| Compound | Symmetry | Case | Method | Remark | Result |
|---|---|---|---|---|---|
| c-silicon | - | Au substitutional paired with a Ge substitutional, net magnetization 3 μB (q = 0), 2 μB (q = -1), metastable geometry for q = -1 | r2SCAN + one-dimensional multiphonon theory with HSE06 coupling | the spin is unsure; the pair isn't bound at some charges; the carrier changes its orbital on the way; from an extrapolated curve; other routes probably dominate; such values missed their lab check badly, and real capture can be far faster | direct multiphonon capture cross-section at 300 K (electron capture at charge 0) 2.8e-17 cm²; direct multiphonon capture cross-section at 300 K (hole capture at charge -1) 2.8e-19 cm² |
| alpha-Al2O3 | R-3c | La on Al's site, net spin 1 μB at charge +1 and 0 μB at charge 0 | DD-r2SCAN + one-dimensional multiphonon theory with HSE06 coupling | the carrier changes its orbital on the way; from an extrapolated curve; near or past the s-wave limit, so it only shows fast capture; such values missed their lab check badly, and real capture can be far faster | direct multiphonon capture cross-section at 300 K (hole capture at charge 0) 3.5e-14 cm² |
| wurtzite GaN | P63mc | P on N's site next to interstitial Ga, net spin 0 μB at charge +3 and 1 μB at charge +2, in a metastable form at charge +3 | HSE06 + one-dimensional multiphonon theory | one charge is never the lowest (negative U); the repulsion is overstated; depends on where the coupling is taken; such values missed their lab check badly, and real capture can be far faster | direct multiphonon capture cross-section at 300 K (hole capture at charge +2) 6.2e-23 cm²; direct multiphonon capture cross-section at 450 K (hole capture at charge +2) 1.2e-21 cm²; direct multiphonon capture coefficient at 300 K (hole capture at charge +2) 6.3e-16 cm³/s; activation energy of the capture cross-section near 300 K (hole capture at charge +2) 0.19 eV |
| HfZrO₄ (HZO) | Pc | O vacancy paired with a H interstitial, O site, CN = 2 Hf + 2 Zr, ⟨d⟩ = 2.19 Å, M = 1 μB (q = 0) and 0 μB (q = -1), metastable geometry for q = 0 | HSE06 + one-dimensional multiphonon theory | one charge is never the lowest (negative U); one vibration describes it poorly; near or past the s-wave limit, so it only shows fast capture; such values missed their lab check badly, and real capture can be far faster | direct multiphonon capture cross-section at 300 K (electron capture at charge 0) 9.4e-14 cm²; direct multiphonon capture cross-section at 150 K (electron capture at charge 0) 1.5e-13 cm²; direct multiphonon capture cross-section at 450 K (electron capture at charge 0) 6.8e-14 cm²; direct multiphonon capture coefficient at 300 K (electron capture at charge 0) 8.1e-07 cm³/s; activation energy of the capture cross-section near 300 K (electron capture at charge 0) -0.02 eV |
| beta-Si3N4 | P63/m | Ge on Si's site next to interstitial H, net spin 1 μB at charge -2 and 0 μB at charge -3, in a metastable form at charge -2 | DD-r2SCAN + one-dimensional multiphonon theory with HSE06 coupling | it has rearranged away from the named sites; one charge is never the lowest (negative U); the pair isn't bound at some charges; the repulsion is overstated; such values missed their lab check badly, and real capture can be far faster | direct multiphonon capture cross-section at 300 K (electron capture at charge -2) 2.8e-20 cm² |
| monoclinic hafnium oxide | P2₁/c | substitutional Y on the Hf site paired with a H interstitial, net magnetization 1 μB (q = -1), 0 μB (q = -2), metastable geometry for q = -1 | r2SCAN + one-dimensional multiphonon theory with HSE06 coupling | one charge is never the lowest (negative U); the pair isn't bound at some charges; the host also self-traps holes; from an extrapolated curve; other routes probably dominate; near or past the s-wave limit, so it only shows fast capture; depends on where the coupling is taken; such values missed their lab check badly, and real capture can be far faster | direct multiphonon capture cross-section at 300 K (hole capture at charge -2) 8.9e-14 cm² |
| zincblende gallium arsenide | - | Au interstitial, net magnetization 1 μB (q = 0), 0 μB (q = -1), metastable geometry for q = -1 | DD-r2SCAN + one-dimensional multiphonon theory with HSE06 coupling | one charge is never the lowest (negative U); such values missed their lab check badly, and real capture can be far faster | direct multiphonon capture cross-section at 300 K (electron capture at charge 0) 4.9e-15 cm² |
| rutile tin dioxide | - | substitutional Rh on the Sn site, net spin moment: 2 μB for charge +1, 1 μB for charge 0 | r2SCAN + one-dimensional multiphonon theory with HSE06 coupling | other routes probably dominate; depends on where the coupling is taken; such values missed their lab check badly, and real capture can be far faster | direct multiphonon capture cross-section at 300 K (hole capture at charge 0) 4.4e-20 cm² |
| 3C-SiC | F-43m | Ag on Si's site, net spin 3 μB at charge 0 and 2 μB at charge -1 | DD-r2SCAN + one-dimensional multiphonon theory with HSE06 coupling | the spin is unsure; from an extrapolated curve; such values missed their lab check badly, and real capture can be far faster | direct multiphonon capture cross-section at 300 K (electron capture at charge 0) 3.8e-17 cm² |
| anatase TiO2 | I41/amd | vacancy of Ti, net spin 1 μB at charge -1 and 0 μB at charge -2, in a metastable form at charge -1 | HSE06 + one-dimensional multiphonon theory | one charge is never the lowest (negative U); the carrier changes its orbital on the way; such values missed their lab check badly, and real capture can be far faster | direct multiphonon capture cross-section at 300 K (electron capture at charge -1) 9.3e-15 cm²; direct multiphonon capture cross-section at 150 K (electron capture at charge -1) 9.1e-15 cm²; direct multiphonon capture cross-section at 450 K (electron capture at charge -1) 8.4e-15 cm²; direct multiphonon capture coefficient at 300 K (electron capture at charge -1) 1.2e-07 cm³/s; activation energy of the capture cross-section near 300 K (electron capture at charge -1) 0.00 eV |
| α-quartz germanium dioxide | P3₁21 | substitutional N on the O site, net spin moment: 2 μB for charge +1, 1 μB for charge 0 | HISS + one-dimensional multiphonon theory with HSE06 coupling | the same atoms are lower as another defect; such values missed their lab check badly, and real capture can be far faster | direct multiphonon capture cross-section at 300 K (hole capture at charge 0) 1.3e-15 cm² |
| wurtzite zinc oxide | P6₃mc | substitutional C on the O site, net magnetization 0 μB (q = +6), 1 μB (q = +5), metastable geometry for q = +6 | r2SCAN + one-dimensional multiphonon theory with HSE06 coupling | one charge is never the lowest (negative U); an unsure charge correction; one vibration describes it poorly; one charge would lose its carrier to a band; from an extrapolated curve; other routes probably dominate; near or past the s-wave limit, so it only shows fast capture; such values missed their lab check badly, and real capture can be far faster | direct multiphonon capture cross-section at 300 K (electron capture at charge +6) 9.9e-12 cm² |